DFT results

Task: estimate the HSE06 result for Lu5Bi3S12 [C2].
Answer: calculated band gap 3.04 eV

Task: estimate the HSE06 result for TlAlO3 [Pnma].
Answer: calculated band gap 2.10 eV

Q: What does HSE06 give for K8Sr8PbSn7HCl38F [P1]?
A: The calculated band gap is 4.03 eV.

Task: estimate the HSE06 result for ordered CuIn0.5Al0.5O2 [P2/c].
Answer: calculated band gap 2.36 eV

Q: What does HSE06 give for Sr3Pr4O9 [C2/m] (remark: 4f levels left out)?
A: The calculated band gap is 4.09 eV.

Q: What does r2SCAN0 give for KZn7Pd7NbF48 [P1]?
A: The calculated band gap is 5.12 eV.

Q: What does PBEsol give for tetragonal Dy2Ge2O7 (remark: 4f levels left out)?
A: The calculated band gap is 3.84 eV.

Task: estimate the HSE06 result for high-pressure clinoenstatite (MgSiO3).
Answer: calculated band gap 6.64 eV
Measurements on MgSiO3 (enstatite, Pbca) find a band gap of 8.8 eV (300 K, normal-incidence specular reflectance).

Q: What does DD-RSH-CAM with spin-orbit coupling give for Cs2Cd3S4 [Pnma]?
A: The calculated band gap is 3.79 eV.

Q: What does r2SCAN give for NaLa4As2Te3 [R-3m]?
A: The calculated band gap is 0.00 eV.

Task: estimate the G0W0 with spin-orbit coupling result for CdGeN2 [Pna21].
Answer: calculated band gap 2.28 eV

Task: estimate the HSE06 result for AgCu2VO4 [C2/c].
Answer: calculated band gap 1.85 eV

Task: estimate the r2SCAN+rVV10 result for Cs5As3O10 [C2/c].
Answer: calculated band gap 4.12 eV

Task: estimate the HSE06 result for GdAg8Hg15ZnB7Se32 [P2].
Answer: calculated band gap 0.88 eV

Task: estimate the HSE06 result for BaPr2Lu2O7 [Cmc21] (remark: 4f levels left out).
Answer: calculated band gap 5.54 eV

Q: What does HSE06 give for Rb2MoO4 [Fd-3m]?
A: The calculated band gap is 6.12 eV.

Task: estimate the HSE06 result for Cr2VBO6 [P-1].
Answer: calculated band gap 2.90 eV

Q: What does HSE06 give for Sr3BrCl5 [C2/m]?
A: The calculated band gap is 6.28 eV.

Task: estimate the r2SCAN result for CsBa3Ni8Ge2As6 [P4/mmm].
Answer: calculated band gap 0.00 eV

Task: estimate the HSE06 result for NaBaSr2GaSbAsTe2 [P21/c].
Answer: calculated band gap 1.65 eV

Task: estimate the r2SCAN result for TiRh3Al2 [Cmme].
Answer: calculated band gap 0.00 eV

Task: estimate the HSE06 result for Sr3TeS2 [C2/m].
Answer: calculated band gap 2.53 eV

Task: estimate the r2SCAN result for K2CuNbO3Te [P4/nmm].
Answer: calculated band gap 0.00 eV

Task: estimate the r2SCANh result for TlAg2InS4 [I-4].
Answer: calculated band gap 0.87 eV